## Ti₄MnSe₈ in I4̄m2
vdW-DF2 results
density of states within about 0.4 eV of the Fermi level: 0.614 states/eV per atom
spin polarisation near the Fermi level: 50.46 %
largest spin moment on one atom: 4.244 μB

## Y4CoCu3 in Pmm2, Ni substituting for Co, 1 in 4
r2SCAN meta-GGA results
density of states within about 0.4 eV of the Fermi level: 0.767 states/eV per atom

## MgNi₂AsO₆ in R3, neutral copper at an interstitial site (Cuᵢ), cell size N_atoms = 40
DFT-LDA results
density of states within about 0.4 eV of the Fermi level: 0.453 states/eV per atom
spin polarisation near the Fermi level: 10.29 %
net spin moment of the cell: 9.777 μB
largest spin moment on one atom: 1.241 μB

## Sr₂Ga₃ in Fdd2, tin incorporated on the gallium sublattice (Sn_Ga) (10-fold site), 1 in every 18 substituted
r2SCAN+SOC results
density of states within about 0.4 eV of the Fermi level: 0.456 states/eV per atom

## V2FeIr9 in P4/mmm, neutral Fe-on-V antisite, 48-atom cell
DFT (PBEsol) results
remark: not the ground state
density of states within about 0.4 eV of the Fermi level: 0.827 states/eV per atom
spin polarisation near the Fermi level: 5.93 %
net spin moment of the cell: 16.03 μB
largest spin moment on one atom: 2.741 μB

## In₄Sn₄Bi₃Sb in P4̄3m
rMS-RPBEl results
remark: doubtful
density of states within about 0.4 eV of the Fermi level: 0.318 states/eV per atom

## HfZrTiTe6 in P3m1, neutral Zr interstitial, 36-atom cell
r2SCAN+D3(BJ) results
density of states within about 0.4 eV of the Fermi level: 0.433 states/eV per atom

## MgLaPt₄Al₂ in R3̄m
TM results
density of states within about 0.4 eV of the Fermi level: 0.390 states/eV per atom

## Ta₅W₅Mo₂ in C2/m, neutral tantalum vacancy (V_Ta) (next to 2 Mo, 2 Ta and 4 W), cell size N_atoms = 36
r2SCAN+D3(BJ)-ATM results
density of states within about 0.4 eV of the Fermi level: 0.609 states/eV per atom

## MgPt₂Ga in I4/mmm
HSE06 hybrid DFT results
density of states within about 0.4 eV of the Fermi level: 0.195 states/eV per atom

## Sr2Pt3Zn4In in C222, Al substituting for Zn (site 1 of 3), 1 in 12
DFT (PBEsol) results
density of states within about 0.4 eV of the Fermi level: 0.423 states/eV per atom

## Mg₆ZnAl in P3m1
r2SCAN+D4 results
density of states within about 0.4 eV of the Fermi level: 0.364 states/eV per atom